Simulation summary

4H-SiC [P63mc], C on Si's site next to Cl on C's site, 4H polytype, charge +2, spin 1/2, on the hexagonal site of Si and the quasi-cubic site of C, about Cs symmetry, nucleus: Si with 4 C at 1.90 to 1.98 Å, 3.2 Å from the atom with the most spin by r2SCAN on HSE06 geometries (remark: the isotropic part lacks core polarization) -> isotropic ²⁹Si hyperfine coupling a -124 MHz, axial ²⁹Si hyperfine coupling b (A∥ = a + 2b) -6.03 MHz